Computed values

r²SCAN+rVV10 with HSE06 band edges gives SiGe (110) deposited on SiC (110) [F-43m] a valence band discontinuity ΔE<sub>v</sub> (positive if higher in SiGe) of 1.77 eV and a conduction band discontinuity ΔE<sub>c</sub> (positive if higher in SiGe) of 0.55 eV.
r²SCAN+rVV10 predicts that InAs (110) deposited on InGaAs<sub>2</sub> (100) [zincblende (110)], coincidence cell 3 (remark: this method missed its lab check) has a valence band discontinuity ΔE<sub>v</sub> (positive if higher in InAs) of -0.07 eV and a conduction band discontinuity ΔE<sub>c</sub> (positive if higher in InAs) of -0.28 eV.
DFT-HSE06 gives AgInS<sub>2</sub> (103) deposited on AgInSe<sub>2</sub> (103), coincidence cell 3 (remark: not checked against measurements) a valence band discontinuity ΔE<sub>v</sub> (positive if higher in AgInS<sub>2</sub>) of -0.32 eV and a conduction band discontinuity ΔE<sub>c</sub> (positive if higher in AgInS<sub>2</sub>) of 0.25 eV.
r²SCAN+rVV10 with HSE06 band edges predicts that Pn-3m SiC2N4(100) on I4/mmm Ba2SnO4(001) has a valence band discontinuity ΔE<sub>v</sub> (positive if higher in SiC<sub>2</sub>N<sub>4</sub>) of -0.62 eV and a conduction band discontinuity ΔE<sub>c</sub> (positive if higher in SiC<sub>2</sub>N<sub>4</sub>) of 0.52 eV.
r²SCAN+rVV10 with HSE06 band edges predicts that Zn<sub>2</sub>SnO<sub>4</sub> (001) [spinel (100)] deposited on BaO<sub>2</sub> (001) has a valence band discontinuity ΔE<sub>v</sub> (positive if higher in Zn<sub>2</sub>SnO<sub>4</sub>) of -0.45 eV and a conduction band discontinuity ΔE<sub>c</sub> (positive if higher in Zn<sub>2</sub>SnO<sub>4</sub>) of -1.49 eV.
r²SCAN+rVV10 with HSE06 band edges gives WSe<sub>2</sub> (0001) deposited on SrGeTeO<sub>6</sub> (0001) a valence band discontinuity ΔE<sub>v</sub> (positive if higher in WSe<sub>2</sub>) of 0.82 eV and a conduction band discontinuity ΔE<sub>c</sub> (positive if higher in WSe<sub>2</sub>) of -3.01 eV.
DFT-HSE06 predicts that I-42d ZnSnAs2(110) on F-43m CdS(110) (remark: not checked against measurements) has a valence band discontinuity ΔE<sub>v</sub> (positive if higher in ZnSnAs<sub>2</sub>) of 1.46 eV and a conduction band discontinuity ΔE<sub>c</sub> (positive if higher in ZnSnAs<sub>2</sub>) of 0.01 eV.
r²SCAN+rVV10 with HSE06 band edges predicts that Pnma Ca2Si(001) on P21 Te2O5(100) has a valence band discontinuity ΔE<sub>v</sub> (positive if higher in Ca<sub>2</sub>Si) of 3.63 eV and a conduction band discontinuity ΔE<sub>c</sub> (positive if higher in Ca<sub>2</sub>Si) of 0.97 eV.
r²SCAN+rVV10 with HSE06 band edges gives CuAlTe<sub>2</sub> (001) deposited on GaP (100) a valence band discontinuity ΔE<sub>v</sub> (positive if higher in CuAlTe<sub>2</sub>) of 0.07 eV and a conduction band discontinuity ΔE<sub>c</sub> (positive if higher in CuAlTe<sub>2</sub>) of -0.03 eV.
r²SCAN+rVV10 predicts that ZnSnP<sub>2</sub> (110) deposited on MgSiAs<sub>2</sub> (110) (remark: this method missed its lab check) has a valence band discontinuity ΔE<sub>v</sub> (positive if higher in ZnSnP<sub>2</sub>) of 0.26 eV and a conduction band discontinuity ΔE<sub>c</sub> (positive if higher in ZnSnP<sub>2</sub>) of 0.10 eV.
r²SCAN+rVV10 with HSE06 band edges predicts that BaSe (100) deposited on KPrTe<sub>2</sub> (10-14) (remark: 4f levels left out) has a valence band discontinuity ΔE<sub>v</sub> (positive if higher in BaSe) of -1.11 eV and a conduction band discontinuity ΔE<sub>c</sub> (positive if higher in BaSe) of -0.05 eV.
r²SCAN+rVV10 with HSE06 band edges gives SrMoO<sub>4</sub> (112) deposited on YF<sub>3</sub> (101) a valence band discontinuity ΔE<sub>v</sub> (positive if higher in SrMoO<sub>4</sub>) of 2.15 eV and a conduction band discontinuity ΔE<sub>c</sub> (positive if higher in SrMoO<sub>4</sub>) of -2.98 eV.
r²SCAN+rVV10 with HSE06 band edges predicts that YF<sub>3</sub> (010) deposited on Zn<sub>2</sub>SnO<sub>4</sub> (100) [spinel (110)] has a valence band discontinuity ΔE<sub>v</sub> (positive if higher in YF<sub>3</sub>) of -3.22 eV and a conduction band discontinuity ΔE<sub>c</sub> (positive if higher in YF<sub>3</sub>) of 4.28 eV.
r²SCAN+rVV10 with HSE06 band edges predicts that TaVO<sub>5</sub> (100) deposited on LiCl (100) has a valence band discontinuity ΔE<sub>v</sub> (positive if higher in TaVO<sub>5</sub>) of -2.02 eV and a conduction band discontinuity ΔE<sub>c</sub> (positive if higher in TaVO<sub>5</sub>) of -6.41 eV.
r²SCAN+rVV10 with HSE06 band edges predicts that LaOF (001) deposited on CrN (100) has a valence band discontinuity ΔE<sub>v</sub> (positive if higher in LaOF) of -2.45 eV and a conduction band discontinuity ΔE<sub>c</sub> (positive if higher in LaOF) of 2.32 eV.
r²SCAN+rVV10 predicts that AlInAs<sub>2</sub> (100) [zincblende (110)] deposited on InGaAs<sub>2</sub> (100) [zincblende (110)] (remark: not checked against measurements) has a valence band discontinuity ΔE<sub>v</sub> (positive if higher in AlInAs<sub>2</sub>) of -0.25 eV and a conduction band discontinuity ΔE<sub>c</sub> (positive if higher in AlInAs<sub>2</sub>) of 0.65 eV.